Computed values

1. amorphous InGaZnO4 generated with a cooling rate of 270 K/ps, Ga atom (bonded to 5 O; 3.55 Å from the defect) at an O vacancy holding two H (charge +2; as one H on metal and a hydroxyl; the missing O was bonded to 2 In and 1 Ga; nearest metals Ga at 1.8 Å, In at 2.4 Å, Zn at 2.9 Å, In at 3.0 Å and In at 3.7 Å): r2SCAN meta-GGA (remark: such values missed their lab check; a learned potential made the glass) quadrupole coupling C_Q of ⁷¹Ga 7.1 MHz, field-gradient asymmetry η 0.62